Computed values

r2SCAN+rVV10 gives Sr4SiP4 (P-43n) a second-order elastic constant C$_{11}$ of 109 GPa, a second-order elastic constant C$_{12}$ of 27.2 GPa and a second-order elastic constant C$_{44}$ of 30.3 GPa. r2SCAN+rVV10 shifted to the HSE06 gap predicts that RbBiH$_{2}$F$_{8}$ (P$\bar{1}$) has a refractive index at 589 nm in a direction 41° from the a axis of 1.46, a 589 nm refractive index for polarization 41° off the c-axis of 1.48 and a refractive index at 589 nm in a direction 43° from the b axis of 1.51. r2SCAN+rVV10 gives C6H5Cu2N5 (P21/c) a m*$_{h}$ (4° off [101]) of 2.0 m₀, a m*$_{h}$ (7° off [10$\bar{1}$]) of 7.2 m₀ and a hole eff. mass (b direction) of 8.3 m₀. r2SCAN+rVV10 gives TlAgCu$_{2}$Br$_{4}$ (I222) a Tl 6s orbital occupancy per atom of 2.0, a band center ε_6s − E$_{VBM}$ of occupied Tl states of -4.59 eV, a Tl 6p orbital occupancy per atom of 0.9, an Ag 4d orbital occupancy per atom of 9.9, a band center ε_4d − E$_{VBM}$ of occupied Ag states of -3.09 eV and a Cu 3d orbital occupancy per atom of 9.8. HSE06 gives SrCaCoF$_{6}$ (P$\bar{3}$1c) a calculated band gap of 5.26 eV. r2SCAN+rVV10 gives SiTe (Cmc2$_{1}$) a shear modulus G of 18.6 GPa, a Young modulus of 45.9 GPa, a Poisson ratio (ν) of 0.23, a theoretical density of 4.51 g/cm3, a B of 23.1 GPa and an elastic anisotropy index Aᵁ of 3.4. r2SCAN predicts that Sr$_{2}$BiPuO$_{6}$ (C2/m) has an energy above the ground-state hull of 59 meV per atom, an atomisation energy per atom of 5.30 eV/atom, a theoretical density of 7.56 g/cm3 and a ΔE$_{f}$ with SOC of -2.667 eV/atom. r2SCAN predicts that BaYAgF$_{6}$ (P$\bar{3}$1c) has a V/N of 19.4 Å3/atom. r2SCAN predicts that EuFe$_{4}$Sb$_{12}$ (Im$\bar{3}$) has a position of the highest-frequency peak in the antimony NQR spectrum of 67.3 MHz. r2SCAN+rVV10 predicts that BaAg$_{2}$SnTe$_{4}$ (I222) has a calculated energy gap including spin-orbit interaction of 0.00 eV. r2SCAN predicts that Mg$_{3}$Pt$_{3}$Al (Cmmm) has a worst-axis ρ$_{0λ}$ of 21.7 ×10⁻¹⁶ Ω m². r2SCAN+rVV10 shifted to the HSE06 gap gives TlAgPuCl$_{6}$ (P$\bar{3}$1c) a refractive index in the long-wavelength limit of 1.99, an ion-clamped dielectric constant of 3.94, a refractive index at 589 nm of 1.89, a long-wavelength birefringence of 0.085, a double refraction for 589 nm light of 0.151 and an E$_{onset}$ (direct absorption, α = 1/μm) of 1.55 eV. r2SCAN predicts that CaRh$_{4}$O$_{8}$ (R$\bar{3}$m) has a shear modulus G of 54.0 GPa, a Young modulus of 136 GPa, a Poisson ratio (ν) of 0.26, a theoretical density of 5.63 g/cm3, a B of 72.1 GPa and an elastic anisotropy index Aᵁ of 3.2. r2SCAN+rVV10 gives La$_{4}$PS$_{3}$ (Pm$\bar{3}$m) an Im ε$_{inter}$ at ħω = 3 eV of 3.4 and an Im ε$_{inter}$ at ħω = 5 eV of 4.8. r2SCAN gives VRh$_{8}$Pt$_{2}$ (P$\bar{1}$) a Fermi-level DOS projected onto V 3d orbitals (per eV per V atom) of 1.21, a Fermi-level DOS projected onto Rh 4d orbitals (per eV per Rh atom) of 1.28 and a Fermi-level DOS projected onto Pt 5d orbitals (per eV per Pt atom) of 0.80. r2SCAN predicts that Fr$_{2}$TlPdF$_{6}$ (Fm$\bar{3}$m) has an electron density-of-states effective mass of 2.8 m₀, a CB effective density of states at room temperature of 1.2e+20 cm⁻³, an energy offset of the next same-spin conduction band of 0.49 eV, a hole effective mass of 1.1 m₀, an effective hole mass for density of states calculations of 1.6 m₀ and an effective density of states in the valence band at room temperature of 5e+19 cm⁻³. r2SCAN gives RhSi4As4 (P1) a second-order elastic constant C$_{45}$ of 6.6 GPa, a second-order elastic constant C$_{46}$ of 8.9 GPa and a second-order elastic constant C$_{56}$ of -1.1 GPa. r2SCAN predicts that PrZn11 (I41/amd) (remark: metallic, and in good metals electrons carry most of the heat) has a bulk-to-shear modulus ratio of 1.62, a longitudinal sound velocity v$_{L}$ of 4.74 km s⁻¹, a shear wave velocity of 2.76 km s⁻¹, a mean sound speed of 3.06 km s⁻¹, a θ$_{D}$ of 365 K and a minimum phonon thermal conductivity of 0.92 W/m-K. r2SCAN predicts that Ca$_{2}$RhPtN (P4/mmm) has a V/N of 18.3 Å3/atom. r2SCAN gives La2YPd4Ge3 (P-4m2) a wavelength of the reflectance dip of 420 nm and a minimum reflectance of the dip of 36 %. r2SCAN shifted to the HSE06 gap predicts that Ba5Bi2O9(O2) (C2) has a calculated E$_{onset}$ − E$_{g}$ of 0.47 eV, an E$_{onset}$ (direct absorption, α = 10/μm) of 4.40 eV, an α at 589 nm (direct transitions only) of 0.00 per μm and an ideal solar cell efficiency for a 0.5 μm thick absorber with direct absorption only of 3.3 %. r2SCAN predicts that LaMnSi$_{2}$ (Cmcm) has a ⟨ε$_{2}$^inter⟩ (800–2500 nm) of 34. r2SCAN gives Sr$_{2}$CaPd$_{7}$B$_{2}$ (R$\bar{3}$m) (remark: metallic, and in good metals electrons carry most of the heat) a bulk-to-shear modulus ratio of 2.31, a longitudinal sound velocity v$_{L}$ of 4.53 km s⁻¹, a shear wave velocity of 2.38 km s⁻¹, a mean sound speed of 2.66 km s⁻¹, a θ$_{D}$ of 306 K and a minimum phonon thermal conductivity of 0.77 W/m-K. r2SCAN predicts that PdCu4Ge (C2/m) has an EFG V$_{zz}$ (Pd) of 5.43 ×10²¹ V/m², a Pd-site field-gradient asymmetry parameter of 0.36, a modulus of the palladium nuclear quadrupole coupling e²Qq/h of 86.7 MHz, a position of the highest-frequency peak in the palladium NQR spectrum of 25.4 MHz, an EFG V$_{zz}$ (Ge) of 3.08 ×10²¹ V/m² and a Ge-site field-gradient asymmetry parameter of 0.96. r2SCAN gives Cu$_{2}$NiGaS$_{4}$ (I$\bar{4}$2m) a Ni–S nearest-neighbor distance of 2.23 Å, a Cu–S nearest-neighbor distance of 2.27 Å and a Ga–S nearest-neighbor distance of 2.29 Å. r2SCAN gives Pm$_{3}$Sm$_{5}$N$_{8}$ (R$\bar{3}$m) (remark: 4f levels left out) an energy above the ground-state hull of 1 meV per atom and a theoretical density of 8.26 g/cm3. r2SCAN predicts that MgAg$_{4}$In (C2/m) has an Ag 4d orbital occupancy per atom of 9.8, an Ag 4d-band center vs. E$_{F}$ (occupied states) of -5.17 eV, an In 5s orbital occupancy per atom of 1.4, an In 5s-band center vs. E$_{F}$ (occupied states) of -6.10 eV, an In 5p orbital occupancy per atom of 3.0 and an In 5p-band center vs. E$_{F}$ (occupied states) of -3.16 eV. r2SCAN predicts that HfTa$_{3}$Mn$_{8}$ (P3m1) has an on-site magnetic moment m_Hf of -0.20 μ_B. r2SCAN shifted to the HSE06 gap gives BaIrF$_{6}$ (R$\bar{3}$) a refractive index at 589 nm (E ⊥ c) of 1.72 and a refractive index at 589 nm for light polarized along c of 1.82. r2SCAN predicts that Ga$_{3}$O$_{3}$N (P1) has an energy separation between the two highest valence bands of 0.23 eV. r2SCAN gives Nb$_{6}$VAl (Cmmm) an Im ε$_{inter}$ at ħω = 3 eV of 18 and an Im ε$_{inter}$ at ħω = 5 eV of 13. r2SCAN predicts that Ca$_{2}$MnCu$_{3}$As$_{4}$ (P$\bar{4}$m2) has an average Bader charge of Ca of 1.45 e, an average Bader charge of Mn of 0.76 e, an average Bader charge of Cu of 0.02 e and an average Bader charge of As of -0.93 e.